Simulation summary

Within r²SCAN+rVV10, the band of the Si-O stretch of O bonded to Hf and Si (mixed with the symmetric Hf-O stretch of O bonded to Hf and Si; motion of the slab's own bonds; the higher in wavenumber of 2 such; one mode per cell) at the reacting site after the step (O)2HfCl2* + H2O → (O)2HfCl(OH)* + HCl (earlier: HfCl4 binds at O-H and loses Cl as HCl, then the grafted group loses Cl as HCl to another O-H) on amorphous SiO2 with 4.1 OH/nm² (lateral cell size 1.5 nm²) (remark: one small patch, and a learned potential made the glass; the product may have lower forms) is found to have an average length of the stretching bonds of 1.593 Å, a Cartesian interatomic force constant along the bond of 28.8 eV/Å² and a proportion of the band due to the named motion of 59 %. Within r²SCAN+rVV10, the band of the Si-N stretch of NH2 bonded to Si (one mode per cell) at the reacting site before the step N-MoCl4* + NH3 → N-MoCl3(NH2)* + HCl (earlier: MoCl5 binds at N-H and loses Cl as HCl; one surface proton had also moved) on β-Si3N4(0001) with 6.0 NH2/nm² and 6.0 NH/nm² (lateral cell size 1.5 nm²) is found to have an average length of the stretching bonds of 1.696 Å and a Cartesian interatomic force constant along the bond of 23.7 eV/Å².